Crystal, Space group, Method, Shear modulus [GPa], Young's modulus [GPa]
hexagonal PtAu15, "P-6m2, No. 187", r2SCAN meta-GGA, 23, 67
orthorhombic Cu7Ge, "Pmmn, No. 59", r2SCAN meta-GGA, 50, 136
cubic TiV3N4, "Pm-3m, No. 221", r2SCAN meta-GGA, 160, 404
orthorhombic ScC, "Pnma, No. 62", DFT (PBEsol), 104, 257
hexagonal ThRu3Si2, "P6/mmm, No. 191", r2SCAN meta-GGA, 98, 254
cubic TaNb6Ga, "Pm-3, No. 200", r2SCAN meta-GGA, 71, 187
tetragonal NiPdAl2, "P4/mmm, No. 123", r2SCAN meta-GGA, 71, 187
orthorhombic Ba7In3O2, "Cmmm, No. 65", r2SCAN meta-GGA, 17, 45
orthorhombic Pd4Te, "Fdd2, No. 43", r2SCAN meta-GGA, 21, 60
monoclinic Hf2Ti3Ge4, "P2_1/c, No. 14", r2SCAN+rVV10, 96, 236
orthorhombic Mg2HgS3, "Cmc2_1, No. 36", r2SCAN meta-GGA, 19, 50
tetragonal SmCu4P2, "P4_2/mnm, No. 136", r2SCAN meta-GGA, 57, 148